Simulation summary

## Ba2Ca2Cu3HgO8 (P4/mmm)
r²SCAN results
net moment: 0.0 μB/atom

## Ta3GaC2 (P63/mmc)
r²SCAN results
energy of the cheapest swap of two unlike atoms: 4.62 eV

## Mn2FeWO6 (P1)
r²SCAN+U results
largest atomic moment: 4.17 μB
magnetisation: 0.00 T
lead of parallel spins over the best other order: -27 meV per magnetic atom

## CsK2CrO4 (I-42m)
r²SCAN+U results
remark: the magnetic order is undecided
largest atomic moment: 0.78 μB
magnetisation: 0.07 T
lead of parallel spins over the best other order: 0.0 meV per magnetic atom

## CdGa4As4S (R3m)
HSE06 with spin-orbit coupling where it matters, averaged at 300 K, over all directions results
mean hole mass in HSE06: 0.33 mₑ

## lanthanum stannate (C2/m)
r²SCAN+rVV10 results
density: 5.35 g/cm³
energy above competing phases: 253 meV/atom
cohesive energy: 5.84 eV/atom

## Ag16HgZn7Si8Se32 (I-4)
r²SCANh results
volume: 24 Å³/atom

## Rb3BaNb4(PO4)8 (C2/m)
GGA-PBEsol results
density: 3.36 g/cm³
energy above competing phases: 2 meV/atom
states at Fermi level: 0.12 per eV per atom

## Hg2CdZnS4 (I-42m)
HSE06 with spin-orbit coupling where it matters, at 300 K results
density-of-states mass of the holes in HSE06: 1.39 mₑ

## MgAl2Se2S2 (R-3m)
HSE06+D3 results
calculated band gap: 3.3 eV

## Pt3TiC32S16F48 (P-1)
r²SCAN+D4 results
volume: 14 Å³/atom

## Bi2CoFeO6 (R3)
r²SCAN results
flatness of the equilibrium shape: 1